DFT results

dissociation of adsorbed HCl into adsorbed Cl and H on Al-terminated Al3Ta(110) precovered with 8.6 Cl per nm², cell cross-section 1.4 nm^2 by rev-vdW-DF2 (remark: the layer has a lower arrangement that the search missed; the surface itself rearranges; may include a further rebuilding of the surface) => Cl-H distance in the transition state (breaking bond) 1.49 Å, magnitude of the transition state's imaginary frequency (rigid slab) 449 cm-1, net Bader charge on the adsorbate in the transition state -0.36 e, zero-point correction to the forward barrier -0.10 eV